{"compound": "Sr2Zn4Ga3Sn", "space_group": "P-4m2", "method": "TPSS", "remark": "doubtful: it includes the strain energy of another functional's geometry", "formation energy [eV/atom]": -0.35}
{"compound": "Y2ScGaN4", "space_group": "C2", "method": "LMBJ", "hole mass (harmonic mean over directions) [m_e]": 0.471}